DFT results

At the EAM (force field) level, FeCo<sub>2</sub>Pt in C2/m shows a mean atomic volume of 12 Å3/atom.
According to SevenNet-0 (machine-learned potential), ordered Ge<sub>0.2</sub>Si<sub>0.8</sub> in R3m (+1% axial strain in the [0001] direction) has a mean atomic volume of 21 Å3/atom.
According to PET-OMAD-S (machine-learned potential), a 2D form of nickel phosphorus trisulfide (NiPS<sub>3</sub>) (+4.5% in-plane biaxial strain) has an energy difference ΔE with respect to the unstrained lattice of 37.43 meV/atom and a mean in-plane 2D stress (positive = tensile) of 4.343 N/m.
At the PBE+U level, yttrium niobate (YNbO<sub>4</sub>) in I4<sub>1</sub>md shows a harmonic mean of the directional hole effective masses of 2.071 mₑ.
At the PBEsol level, MnVAs<sub>2</sub>Br<sub>2</sub> in Pm shows a length of lattice vector a of 5.761 Å, a unit-cell edge length b of 3.450 Å, a c of 6.079 Å, a theoretical density of 5.712 g/cc, a mean nearest-neighbour (NN) spacing of 2.439 Å and a lattice angle β of the conventional cell of 90.39 degrees.
According to PBE, MnPtNi<sub>6</sub> in P4/mmm has an average DOS within approximately ±0.2 eV of the Fermi level of 1.483 states/eV per atom, a near-E<sub>F</sub> spin polarization of -34.44 % and a maximum spin magnetic moment on a single atom of 3.072 μB.
According to LDA, CoPt2Ni in Pmmm (+3% biaxial strain in the (100) plane) has a magnetic moment per atom of 0.8 μB per atom.
According to MACE-MPA-0 (machine-learned potential), PbB2CGe in Ima2 (at 3 GPa) has a mean atomic volume of 15 Å3/atom.